Relaxed structures from a DFT study of Ga on Si's site near the interface of Si3N4 on the polar faces of GaN

They can include metastable forms and reference structures, such as a clean host or a free molecule. Learned potentials proposed many of the starting structures, and made any amorphous part.

A periodic cell (Ga76H21N146Si49, net moment 1 μB), relaxed in r2SCAN:
292
Lattice="11.4786 0 0 -0.4415 11.4701 0 -0.2932 -0.2245 23.9293" pbc="T T T"
H 7.245 10.315 0.032
N 10.148 1.232 0.463
N 0.029 6.643 0.551
N 9.182 4.407 0.694
N 6.994 1.969 0.811
N 6.137 4.987 0.768
N 2.17 8.864 0.814
N 10.532 9.649 0.768
N 4.298 11.091 0.787
N 3.867 2.719 0.863
N 0.745 3.595 0.862
N 3.058 5.779 0.871
N 8.301 7.364 0.929
N 5.261 8.081 0.893
N 1.681 0.48 0.986
N 7.414 10.405 1.023
Ga 8.734 2.508 1.257
Ga 10.128 7.844 1.342
Ga 9.22 10.983 1.325
Ga 0.328 1.76 1.386
Ga 5.708 3.188 1.419
Ga 10.937 4.902 1.427
Ga 4.757 6.262 1.409
Ga 1.781 7.027 1.36
Ga 0.826 10.135 1.373
Ga 6.533 0.276 1.452
Ga 3.455 0.935 1.483
Ga 2.584 4.086 1.463
Ga 7.847 5.568 1.458
Ga 3.922 9.338 1.494
Ga 6.994 8.616 1.561
N 0.355 1.748 3.345
N 8.797 2.512 3.279
N 10.963 4.845 3.35
N 1.691 7.102 3.347
N 10.108 7.861 3.307
N 0.817 10.147 3.333
N 9.219 10.945 3.303
N 6.531 0.203 3.406
N 3.471 0.953 3.415
N 5.658 3.268 3.38
N 2.57 4.009 3.41
N 7.876 5.559 3.382
N 4.815 6.323 3.383
N 3.909 9.37 3.412
N 7 8.618 3.466
Ga 1.681 0.465 4.009
Ga 10.081 1.242 4.004
Ga 7.013 2.003 3.969
Ga 3.905 2.752 4.038
Ga 0.803 3.529 4.006
Ga 9.208 4.277 3.99
Ga 6.105 5.04 4.026
Ga 3.025 5.816 3.982
Ga -0.053 6.614 4.02
Ga 8.352 7.343 4.019
Ga 2.125 8.868 4.019
Ga 10.525 9.656 3.974
Ga 7.452 10.431 4.012
Ga 5.23 8.085 4.061
Ga 4.349 11.157 4.067
N 7.008 1.991 5.937
N 9.214 4.28 5.939
N 3.02 5.812 5.946
N 10.533 9.655 5.93
N 1.686 0.463 5.965
N 10.094 1.229 5.961
N 3.901 2.748 5.982
N 0.808 3.515 5.957
N 6.115 5.039 5.966
N -0.066 6.59 5.964
N 8.344 7.351 5.959
N 5.225 8.101 5.993
N 2.126 8.885 5.963
N 7.455 10.419 5.962
N 4.342 11.165 6.003
Ga 6.561 0.213 6.608
Ga 3.447 0.972 6.632
Ga 0.378 1.739 6.635
Ga 8.762 2.499 6.595
Ga 5.675 3.25 6.599
Ga 2.576 4.031 6.606
Ga 10.978 4.796 6.597
Ga 7.884 5.56 6.57
Ga 4.783 6.305 6.605
Ga 1.711 7.092 6.597
Ga 10.103 7.884 6.606
Ga 7.003 8.629 6.583
Ga 3.892 9.375 6.617
Ga 0.808 10.155 6.632
Ga 9.216 10.915 6.616
N 8.76 2.499 8.543
N 5.667 3.239 8.546
N 10.993 4.794 8.545
N 7.881 5.569 8.504
N 4.788 6.291 8.549
N 1.717 7.094 8.536
N 6.997 8.63 8.523
N 6.547 0.196 8.565
N 3.445 0.97 8.581
N 0.389 1.731 8.601
N 2.577 4.022 8.56
N 10.11 7.91 8.552
N 3.89 9.36 8.553
N 0.816 10.151 8.596
N 9.216 10.911 8.573
Ga 9.206 4.304 9.136
Ga -0.054 6.605 9.145
Ga 8.335 7.357 9.127
Ga 5.233 8.086 9.146
Ga 10.086 1.229 9.205
Ga 6.993 1.981 9.196
Ga 3.897 2.754 9.225
Ga 6.129 5.02 9.163
Ga 3.012 5.804 9.205
Ga 2.133 8.862 9.233
Ga 7.444 10.4 9.197
Ga 4.318 11.143 9.185
Ga 1.707 0.445 9.294
Ga 0.834 3.518 9.251
Ga 10.546 9.683 9.297
N 8.346 7.376 11.039
N 10.064 1.241 11.141
N 9.199 4.339 11.056
N 6.142 4.984 11.11
N 3.004 5.802 11.146
N -0.058 6.634 11.061
N 5.245 8.048 11.078
N 4.277 11.094 11.117
N 6.994 1.96 11.159
N 3.896 2.757 11.175
N 0.829 3.527 11.243
N 2.145 8.834 11.186
N 7.431 10.395 11.161
N 1.716 0.426 11.269
N 10.555 9.742 11.324
Ga 6.476 0.155 11.724
Ga 8.775 2.563 11.705
Ga 10.962 4.867 11.662
Ga 7.872 5.622 11.722
Ga 4.797 6.251 11.707
Ga 10.093 7.896 11.741
Ga 6.999 8.586 11.708
Ga 5.668 3.215 11.783
Ga 1.676 7.05 11.825
Ga 3.933 9.283 11.761
Ga 3.487 0.964 11.873
Ga 0.352 1.711 11.862
Ga 2.604 4.052 11.933
Ga 9.127 10.999 11.884
Ga 0.93 10.103 12.027
H 3.74 1.108 13.448
H 0.214 1.515 13.397
N 6.106 -0.011 13.554
N 8.948 2.942 13.555
N 10.796 5.192 13.59
N 8.083 5.768 13.635
N 5.014 6.096 13.598
N 9.999 7.811 13.635
N 6.984 8.274 13.593
N 1.403 7.122 13.743
N 4.058 8.677 13.744
N 2.954 4.27 13.803
N 9.033 -0.019 13.938
N 5.585 3.123 13.863
H -0.013 4.526 14.012
N 1.563 9.811 13.97
H 6.556 3.372 14.085
Si 9.152 4.565 14.087
H 4.264 9.612 14.133
Si 8.401 7.412 14.154
Si 5.495 7.603 14.195
Si -0.215 6.827 14.274
Si 4.563 4.64 14.356
H 0.455 2.648 14.47
Si 2.382 8.331 14.49
H 9.331 10.956 14.493
Si 5.605 1.318 14.589
Si 6.964 11.16 14.625
Si 8.842 1.705 14.719
N 0.556 3.398 15.158
N 7.263 1.36 15.285
Si 2.183 3.896 15.276
Si 0.891 10.593 15.268
N 1.515 0.8 15.52
N 10.668 10.632 15.694
N 3.38 2.73 15.848
N 9.204 4.317 15.752
N 4.656 0.446 15.907
N 10.102 1.827 15.914
N 5.69 7.636 15.902
N 8.469 7.845 15.859
N 6.59 10.156 15.929
N -0.382 6.772 16.021
N 4.731 4.818 16.08
Si 10.616 3.45 16.182
N 2.805 8.03 16.173
Si -0.108 0.79 16.314
Si 3.015 1.174 16.294
H 9.042 5.103 16.369
N 1.967 5.239 16.412
Si 7.035 8.568 16.445
Si 9.806 7.568 16.902
Si 4.378 7.917 16.907
N 1.29 10.019 16.908
Si 5.269 10.85 16.922
Si 4.563 3.324 16.984
H 6.445 2.032 17.076
Si 3.473 5.38 17.202
Si 0.507 5.731 17.163
Si -0.364 10.183 17.318
N 4.246 9.566 17.534
N 11.068 4.201 17.62
Si 2.51 9.151 17.608
N 5.716 2.338 17.727
H 6.801 6.022 17.844
N 2.595 1.38 17.931
N 10.311 8.887 17.945
N -0.171 0.292 18.027
N 9.387 6.418 18.087
N 4.081 6.685 18.103
N 6.853 0.091 18.175
N 3.55 4.002 18.202
N 7.064 8.73 18.157
H 2.177 0.61 18.438
H 8.743 2.139 18.625
N 0.6 6.714 18.603
Si 7.921 5.967 18.796
Si 2.683 2.761 18.943
Si 7.353 10.319 18.884
N 9.634 2.187 19.114
Si 10.065 3.866 19.066
Si 5.928 1.245 19.168
N 8.348 4.403 19.334
N 2.125 8.801 19.332
Si 10.309 0.646 19.443
Si 10.552 6.491 19.376
N 8.949 10.62 19.488
Si 10.106 9.271 19.649
Si 6.495 8.091 19.726
Si 4.275 6.256 19.833
N 1.318 3.137 19.899
Si 1.609 7.245 19.942
N 5.019 -0.085 19.995
N 3.801 2.284 20.14
N 10.896 4.973 20.103
N 5.428 4.881 20.192
N 2.577 5.864 20.291
N 7.495 6.832 20.256
N 9.887 7.747 20.322
N 4.893 7.892 20.286
N 6.633 9.716 20.331
N 2.216 0.2 20.39
N 6.403 2.454 20.379
Si 7.114 4.02 20.439
Si 1.125 4.67 20.609
N -0.027 9.846 20.602
Si 1.734 10.004 20.572
Si 3.769 0.711 20.78
Si 4.898 3.34 20.768
Si 4.781 9.694 20.825
Ga 1.088 1.546 21.024
H -0.395 10.675 21.099
N 10.826 0.811 21.153
Si 8.688 7.351 21.477
H 0.154 8.219 21.512
N 0.698 7.355 21.567
N 3.143 9.797 21.712
Si 7.246 10.064 21.93
N 8.296 0.258 22.211
N 7.371 4.284 22.181
N 0.769 4.825 22.33
N 8.202 8.721 22.341
N 4.538 3.608 22.434
N 9.542 6.017 22.384
N 5.527 10.099 22.435
N 4.048 0.901 22.479
Si 9.754 1.23 22.476
N 10.124 3.013 22.537
H 7.49 0.774 22.58
H 5.499 6.111 22.571
Si -0.169 6.23 22.646
N 1.706 2.305 22.665
Si 8.977 4.38 22.837
Si 5.797 4.712 22.939
Si 4.043 10.793 22.951
Si 3.438 2.39 23.06
Si 0.39 3.346 23.054
H 1.95 8.624 23.72
H 10.14 9.398 23.677
H 7.954 7.303 23.846
H 5.009 7.921 23.803

A periodic cell (Ga76H21N146Si49, charge -1), relaxed in r2SCAN:
292
Lattice="11.4786 0 0 -0.4415 11.4701 0 -0.2932 -0.2245 23.9293" pbc="T T T"
H 7.262 10.3 0.038
N 10.14 1.225 0.484
N 0.023 6.636 0.552
N 9.188 4.393 0.687
N 6.996 1.962 0.819
N 6.138 4.978 0.776
N 2.161 8.856 0.833
N 10.531 9.64 0.792
N 4.295 11.085 0.784
N 1.678 0.436 0.863
N 3.865 2.708 0.864
N 0.747 3.577 0.857
N 3.055 5.77 0.88
N 8.303 7.356 0.936
N 5.259 8.074 0.899
N 7.411 10.399 1.031
Ga 8.735 2.501 1.273
Ga 10.133 7.841 1.349
Ga 9.223 10.966 1.34
Ga 6.515 0.267 1.445
Ga 0.4 1.691 1.362
Ga 5.695 3.17 1.418
Ga 10.946 4.884 1.422
Ga 4.754 6.255 1.411
Ga 1.778 7.026 1.358
Ga 0.837 10.182 1.387
Ga 3.375 0.902 1.452
Ga 2.584 4.071 1.459
Ga 7.853 5.558 1.456
Ga 3.911 9.336 1.491
Ga 6.992 8.608 1.562
N 0.351 1.742 3.346
N 8.794 2.505 3.288
N 10.962 4.835 3.349
N 10.103 7.849 3.317
N 9.217 10.936 3.316
N 6.528 0.194 3.407
N 3.471 0.945 3.412
N 5.656 3.26 3.383
N 2.568 3.999 3.412
N 7.876 5.549 3.383
N 4.815 6.315 3.388
N 1.69 7.089 3.353
N 3.906 9.361 3.415
N 0.811 10.121 3.367
N 6.998 8.61 3.47
Ga 1.679 0.45 3.985
Ga 10.091 1.237 4
Ga 7.009 1.992 3.964
Ga 3.899 2.732 4.028
Ga 0.8 3.511 3.998
Ga 9.209 4.269 3.989
Ga 6.103 5.03 4.021
Ga 3.022 5.804 3.977
Ga -0.054 6.603 4.018
Ga 8.35 7.334 4.017
Ga 2.119 8.859 4.021
Ga 10.529 9.645 3.982
Ga 7.45 10.425 4.011
Ga 5.225 8.08 4.058
Ga 4.339 11.155 4.057
N 7.005 1.985 5.938
N 9.213 4.274 5.942
N 3.019 5.804 5.947
N 10.526 9.646 5.943
N 1.684 0.456 5.964
N 10.091 1.222 5.965
N 3.9 2.742 5.982
N 0.806 3.51 5.957
N 6.114 5.032 5.966
N -0.068 6.583 5.967
N 8.342 7.344 5.961
N 5.224 8.095 5.995
N 2.127 8.875 5.972
N 7.451 10.413 5.964
N 4.34 11.158 6.003
Ga 6.556 0.207 6.603
Ga 3.443 0.964 6.623
Ga 0.379 1.731 6.627
Ga 8.761 2.491 6.591
Ga 5.671 3.243 6.593
Ga 2.575 4.023 6.6
Ga 10.979 4.788 6.594
Ga 7.882 5.553 6.567
Ga 4.781 6.298 6.6
Ga 1.711 7.085 6.595
Ga 10.101 7.877 6.605
Ga 7.001 8.623 6.579
Ga 3.891 9.37 6.614
Ga 0.807 10.15 6.623
Ga 9.213 10.91 6.615
N 8.758 2.496 8.543
N 5.665 3.236 8.544
N 10.992 4.79 8.546
N 7.879 5.565 8.503
N 4.786 6.288 8.547
N 1.716 7.089 8.537
N 6.995 8.627 8.522
N 6.545 0.193 8.564
N 3.443 0.966 8.579
N 0.387 1.727 8.6
N 2.575 4.018 8.559
N 10.108 7.904 8.554
N 3.889 9.356 8.553
N 0.814 10.147 8.595
N 9.213 10.908 8.575
Ga 9.204 4.301 9.131
Ga -0.055 6.6 9.142
Ga 8.333 7.354 9.124
Ga 5.232 8.082 9.141
Ga 10.085 1.226 9.201
Ga 6.991 1.978 9.191
Ga 3.895 2.75 9.22
Ga 0.832 3.514 9.246
Ga 6.127 5.016 9.159
Ga 3.011 5.8 9.201
Ga 2.132 8.859 9.228
Ga 7.442 10.397 9.193
Ga 4.316 11.141 9.18
Ga 1.704 0.441 9.288
Ga 10.545 9.68 9.292
N 8.345 7.376 11.036
N 10.062 1.241 11.139
N 9.198 4.34 11.053
N 6.141 4.983 11.107
N 3.003 5.802 11.143
N -0.059 6.634 11.06
N 5.244 8.047 11.074
N 4.275 11.093 11.114
N 6.992 1.96 11.156
N 3.894 2.756 11.172
N 0.827 3.526 11.24
N 2.144 8.833 11.183
N 7.429 10.394 11.159
N 1.713 0.425 11.265
N 10.553 9.741 11.323
Ga 6.474 0.156 11.72
Ga 8.773 2.564 11.7
Ga 10.961 4.867 11.659
Ga 7.87 5.622 11.719
Ga 4.796 6.251 11.703
Ga 10.092 7.895 11.738
Ga 6.998 8.586 11.703
Ga 5.666 3.215 11.779
Ga 1.675 7.05 11.824
Ga 3.931 9.282 11.757
Ga 3.484 0.962 11.87
Ga 0.35 1.71 11.858
Ga 2.603 4.052 11.931
Ga 9.126 10.999 11.881
Ga 0.929 10.102 12.026
H 3.727 1.106 13.442
H 0.211 1.522 13.393
N 6.106 -0.003 13.549
N 8.946 2.948 13.548
N 10.795 5.196 13.587
N 8.083 5.772 13.631
N 5.014 6.1 13.592
N 9.998 7.814 13.631
N 6.984 8.276 13.586
N 1.401 7.124 13.741
N 4.058 8.68 13.739
N 2.949 4.28 13.799
N 9.035 -0.016 13.931
N 5.582 3.128 13.859
H -0.015 4.531 14.012
N 1.565 9.811 13.967
H 6.553 3.381 14.079
Si 9.152 4.569 14.084
H 4.263 9.613 14.129
Si 8.401 7.416 14.153
Si 5.495 7.607 14.191
Si -0.217 6.832 14.275
Si 4.559 4.646 14.353
H 0.456 2.66 14.466
Si 2.383 8.332 14.49
H 9.332 10.96 14.488
Si 5.612 1.326 14.591
Si 6.966 11.166 14.619
Si 8.845 1.71 14.712
N 0.555 3.407 15.158
N 7.268 1.366 15.276
Si 2.18 3.909 15.277
Si 0.9 10.594 15.269
N 1.525 0.804 15.503
N 9.203 4.323 15.747
N 10.676 10.639 15.687
N 3.379 2.744 15.84
N 4.66 0.458 15.899
N 10.108 1.833 15.896
N 5.691 7.644 15.896
N 8.467 7.851 15.854
N 6.593 10.163 15.921
N -0.387 6.779 16.019
N 4.727 4.83 16.072
Si 10.612 3.455 16.181
N 2.806 8.036 16.169
Si -0.098 0.8 16.287
Si 3.021 1.186 16.286
H 9.04 5.108 16.365
N 1.962 5.25 16.412
Si 7.035 8.576 16.443
Si 9.805 7.587 16.906
Si 4.378 7.928 16.901
N 1.294 10.027 16.908
Si 5.275 10.861 16.919
Si 4.562 3.337 16.979
H 6.468 2.067 17.085
Si 3.472 5.394 17.199
Si 0.504 5.747 17.17
Si -0.361 10.192 17.32
N 4.25 9.578 17.517
N 11.067 4.2 17.619
Si 2.515 9.161 17.619
N 5.717 2.355 17.716
H 6.816 6.007 17.832
N 2.602 1.395 17.918
N 10.29 8.911 17.941
N -0.157 0.325 18
N 9.393 6.427 18.083
N 4.089 6.696 18.096
N 6.848 0.1 18.165
N 3.551 4.016 18.195
N 7.063 8.742 18.151
H 2.217 0.621 18.448
N 0.598 6.746 18.596
Si 7.931 5.97 18.792
Si 2.689 2.773 18.938
Si 7.356 10.334 18.88
Si 10.084 3.883 19.069
Si 5.918 1.26 19.157
N 9.683 2.202 19.209
N 2.162 8.818 19.329
Si 10.334 0.631 19.399
H 8.69 2.187 19.419
N 8.364 4.412 19.351
Si 10.553 6.521 19.381
N 8.952 10.646 19.479
Si 6.495 8.103 19.723
Si 10.153 9.297 19.683
Si 4.27 6.272 19.83
N 1.319 3.154 19.881
Si 1.605 7.28 19.946
N 5.026 -0.077 19.983
N 3.829 2.287 20.115
N 10.908 5.003 20.093
N 5.426 4.889 20.187
N 7.483 6.83 20.246
N 2.572 5.885 20.284
N 9.864 7.763 20.323
N 4.893 7.903 20.282
N 6.638 9.726 20.324
N 2.227 0.233 20.36
N 6.428 2.47 20.365
Si 7.104 4.059 20.441
Si 1.127 4.686 20.606
N -0.027 9.863 20.569
Si 1.668 10.036 20.563
Si 3.779 0.713 20.777
Si 4.908 3.343 20.771
Si 4.759 9.704 20.819
Ga 1.139 1.581 21.031
N 10.88 0.714 21.228
H -0.679 11.165 21.276
Si 8.675 7.354 21.474
H 0.163 8.254 21.5
N 0.687 7.373 21.566
N 3.125 9.825 21.696
Si 7.226 10.059 21.931
N 8.296 0.261 22.217
N 7.372 4.293 22.183
N 0.751 4.842 22.325
N 8.168 8.71 22.348
N 4.554 3.609 22.434
N 9.533 6.017 22.38
N 5.512 10.105 22.425
N 4.061 0.914 22.47
N 10.129 2.987 22.512
H 7.487 0.768 22.594
Si 9.736 1.226 22.568
N 1.746 2.374 22.629
H 5.505 6.111 22.582
Si -0.179 6.246 22.641
Si 8.981 4.375 22.831
Si 5.8 4.71 22.95
Si 4.022 10.797 22.949
Si 3.436 2.395 23.059
Si 0.423 3.353 23.051
H 1.927 8.636 23.739
H 10.171 9.403 23.699
H 5.008 7.915 23.808
H 7.957 7.298 23.853

A periodic cell (Ga76H21N146Si49, charge -1), relaxed in r2SCAN:
292
Lattice="11.4786 0 0 -0.4415 11.4701 0 -0.2932 -0.2245 23.9293" pbc="T T T"
H 7.254 10.31 0.033
N 10.147 1.234 0.456
N 0.027 6.64 0.551
N 9.184 4.406 0.691
N 6.998 1.967 0.816
N 6.139 4.983 0.771
N 2.164 8.859 0.833
N 10.534 9.643 0.788
N 4.299 11.09 0.784
N 1.683 0.438 0.86
N 3.864 2.713 0.859
N 0.753 3.584 0.857
N 3.057 5.775 0.879
N 8.303 7.36 0.934
N 5.262 8.079 0.897
N 7.415 10.405 1.025
Ga 8.746 2.499 1.249
Ga 0.396 1.692 1.345
Ga 10.133 7.846 1.346
Ga 9.228 10.983 1.319
Ga 6.521 0.273 1.444
Ga 5.697 3.175 1.413
Ga 10.946 4.884 1.421
Ga 4.756 6.259 1.408
Ga 1.78 7.029 1.36
Ga 0.838 10.187 1.385
Ga 3.377 0.908 1.45
Ga 2.585 4.075 1.457
Ga 7.85 5.562 1.458
Ga 3.914 9.341 1.491
Ga 6.995 8.616 1.559
N 0.353 1.746 3.338
N 8.796 2.509 3.278
N 10.964 4.84 3.348
N 10.104 7.853 3.314
N 9.219 10.941 3.305
N 6.53 0.199 3.405
N 3.474 0.95 3.41
N 5.657 3.265 3.379
N 2.571 4.004 3.411
N 7.876 5.554 3.384
N 4.816 6.32 3.386
N 1.691 7.093 3.353
N 3.908 9.366 3.414
N 0.813 10.125 3.364
N 7 8.616 3.467
Ga 1.679 0.456 3.979
Ga 10.092 1.242 3.991
Ga 7.014 1.999 3.957
Ga 3.902 2.737 4.025
Ga 0.801 3.514 3.992
Ga 9.21 4.271 3.983
Ga 6.103 5.034 4.02
Ga 3.024 5.808 3.974
Ga -0.053 6.607 4.015
Ga 8.351 7.339 4.015
Ga 2.12 8.865 4.019
Ga 10.529 9.652 3.975
Ga 7.454 10.431 4.004
Ga 5.227 8.085 4.055
Ga 4.342 11.16 4.054
N 7.007 1.99 5.934
N 9.213 4.279 5.938
N 3.02 5.809 5.946
N 10.527 9.651 5.938
N 1.685 0.461 5.96
N 10.092 1.227 5.959
N 3.901 2.746 5.98
N 0.807 3.514 5.954
N 6.114 5.037 5.964
N -0.068 6.587 5.965
N 8.342 7.348 5.959
N 5.225 8.099 5.992
N 2.128 8.879 5.971
N 7.453 10.418 5.96
N 4.341 11.162 6.001
Ga 6.558 0.212 6.598
Ga 3.443 0.969 6.619
Ga 0.379 1.735 6.622
Ga 8.762 2.496 6.586
Ga 5.672 3.246 6.589
Ga 2.575 4.027 6.596
Ga 10.979 4.792 6.589
Ga 7.883 5.557 6.563
Ga 4.782 6.303 6.597
Ga 1.712 7.089 6.591
Ga 10.102 7.882 6.601
Ga 7.003 8.629 6.575
Ga 3.892 9.375 6.611
Ga 0.807 10.156 6.618
Ga 9.215 10.915 6.609
N 8.758 2.5 8.54
N 5.666 3.24 8.542
N 10.992 4.794 8.543
N 7.879 5.569 8.501
N 4.787 6.292 8.545
N 1.716 7.093 8.535
N 6.995 8.631 8.52
N 6.546 0.198 8.561
N 3.443 0.97 8.576
N 0.388 1.732 8.597
N 2.576 4.023 8.557
N 10.108 7.909 8.552
N 3.89 9.361 8.551
N 0.815 10.152 8.592
N 9.214 10.912 8.571
Ga 9.205 4.304 9.128
Ga -0.055 6.605 9.138
Ga 8.334 7.358 9.12
Ga 5.232 8.087 9.138
Ga 10.086 1.231 9.197
Ga 6.992 1.982 9.188
Ga 3.896 2.754 9.216
Ga 0.833 3.518 9.242
Ga 6.127 5.02 9.155
Ga 3.011 5.804 9.198
Ga 2.132 8.864 9.224
Ga 7.443 10.402 9.189
Ga 4.317 11.145 9.176
Ga 1.705 0.446 9.284
Ga 10.545 9.684 9.287
N 8.344 7.38 11.033
N 10.063 1.245 11.136
N 9.198 4.344 11.051
N 6.141 4.987 11.104
N 3.003 5.806 11.142
N -0.06 6.638 11.057
N 5.244 8.052 11.073
N 4.276 11.098 11.111
N 6.993 1.964 11.154
N 3.894 2.76 11.17
N 0.827 3.53 11.238
N 2.143 8.838 11.18
N 7.429 10.398 11.157
N 1.715 0.43 11.264
N 10.553 9.746 11.32
Ga 6.475 0.159 11.717
Ga 8.773 2.567 11.698
Ga 10.96 4.871 11.656
Ga 7.87 5.626 11.716
Ga 4.796 6.255 11.701
Ga 10.091 7.9 11.734
Ga 6.997 8.59 11.701
Ga 5.666 3.219 11.776
Ga 1.674 7.055 11.819
Ga 3.93 9.287 11.753
Ga 3.486 0.967 11.866
Ga 0.35 1.715 11.855
Ga 2.603 4.056 11.927
Ga 9.126 11.003 11.877
Ga 0.928 10.108 12.021
H 3.743 1.114 13.442
H 0.211 1.522 13.39
N 6.105 -0.002 13.548
N 8.947 2.95 13.548
N 10.794 5.2 13.584
N 8.081 5.776 13.629
N 5.012 6.104 13.591
N 9.996 7.819 13.629
N 6.982 8.28 13.586
N 1.4 7.13 13.738
N 4.055 8.685 13.738
N 2.951 4.28 13.796
N 9.032 -0.011 13.934
N 5.582 3.132 13.856
H -0.016 4.534 14.008
N 1.56 9.819 13.965
H 6.553 3.381 14.079
Si 9.15 4.572 14.081
Si 8.399 7.42 14.15
H 4.261 9.619 14.126
Si 5.492 7.611 14.19
Si -0.218 6.836 14.27
Si 4.56 4.649 14.351
H 0.455 2.656 14.466
Si 2.379 8.339 14.486
H 9.33 10.965 14.49
Si 5.601 1.327 14.584
Si 6.963 11.17 14.62
Si 8.842 1.713 14.713
N 0.553 3.408 15.152
N 7.262 1.37 15.276
Si 2.18 3.907 15.273
Si 0.89 10.603 15.264
N 1.515 0.81 15.513
N 9.199 4.324 15.744
N 10.668 10.644 15.689
N 3.378 2.741 15.84
N 4.654 0.456 15.899
N 10.102 1.837 15.906
N 5.687 7.648 15.895
N 8.466 7.857 15.852
N 6.588 10.166 15.923
N -0.385 6.784 16.015
N 4.728 4.829 16.072
Si 10.613 3.461 16.178
N 2.803 8.04 16.166
Si -0.108 0.801 16.311
Si 3.014 1.186 16.29
H 9.038 5.109 16.362
N 1.963 5.252 16.405
Si 7.033 8.579 16.442
Si 9.804 7.58 16.899
Si 4.375 7.928 16.902
N 1.288 10.027 16.901
Si 5.269 10.862 16.92
Si 4.56 3.336 16.978
H 6.446 2.046 17.071
Si 3.471 5.392 17.197
Si 0.504 5.743 17.162
Si -0.365 10.196 17.316
N 4.243 9.577 17.524
N 11.063 4.218 17.61
Si 2.507 9.161 17.608
N 5.715 2.35 17.717
H 6.801 6.033 17.837
N 2.597 1.393 17.923
N 10.307 8.901 17.939
N -0.17 0.306 18.021
N 9.384 6.432 18.081
N 4.081 6.697 18.095
N 6.848 0.104 18.168
N 3.548 4.015 18.192
N 7.062 8.745 18.15
H 2.19 0.623 18.442
N 0.597 6.731 18.596
H 8.724 2.155 18.662
Si 7.919 5.977 18.792
Si 2.678 2.776 18.939
Si 7.351 10.335 18.881
N 9.639 2.202 19.102
Si 10.067 3.879 19.061
Si 5.918 1.259 19.164
N 8.347 4.413 19.327
N 2.122 8.814 19.327
Si 10.315 0.662 19.446
Si 10.55 6.506 19.373
N 8.949 10.638 19.479
Si 10.104 9.286 19.647
Si 6.494 8.105 19.724
Si 4.274 6.268 19.83
N 1.307 3.154 19.868
Si 1.605 7.259 19.943
N 5.015 -0.074 19.984
N 3.81 2.296 20.123
N 10.892 4.989 20.095
N 5.427 4.892 20.182
N 7.492 6.843 20.248
N 2.577 5.879 20.284
N 9.879 7.763 20.316
N 4.891 7.905 20.278
N 6.632 9.729 20.324
N 2.216 0.217 20.379
N 6.406 2.465 20.37
Si 7.115 4.03 20.437
Si 1.119 4.674 20.605
N -0.029 9.864 20.59
Si 1.733 10.023 20.57
Si 3.769 0.725 20.777
Si 4.899 3.351 20.768
Si 4.775 9.71 20.822
Ga 1.096 1.57 21.031
N 10.832 0.825 21.148
H -0.393 10.694 21.09
Si 8.683 7.362 21.475
H 0.155 8.241 21.508
N 0.691 7.373 21.56
N 3.14 9.809 21.702
Si 7.24 10.079 21.928
N 8.298 0.27 22.2
N 7.378 4.29 22.177
N 0.757 4.85 22.321
N 8.19 8.731 22.333
N 4.55 3.614 22.433
N 9.536 6.032 22.381
N 5.521 10.114 22.425
N 4.055 0.915 22.469
Si 9.763 1.238 22.484
N 10.133 3.023 22.531
H 7.496 0.785 22.576
N 1.738 2.378 22.618
H 5.513 6.112 22.574
Si -0.175 6.247 22.645
Si 8.986 4.383 22.835
Si 5.804 4.711 22.944
Si 0.416 3.361 23.05
Si 4.034 10.806 22.953
Si 3.426 2.4 23.055
H 1.933 8.636 23.74
H 10.171 9.407 23.695
H 5.009 7.919 23.806
H 7.958 7.292 23.852
